First-principles data

We ran ωB97M-V//r2SCAN+rVV10 on O3 adsorbed on α-cristobalite SiO2(101) with 4.9 OCH3 per nm² (coverage 0.61 per nm², reacted: split into CH2O (with CH2 from the surface, unbound) and O2 (unbound), 1 O-O bond opened) (remark: not checked against measurements; other products may be lower) and found that its reactive adsorption energy E_ads vs. gas-phase adsorbate (more negative = stronger binding) is -3.85 eV.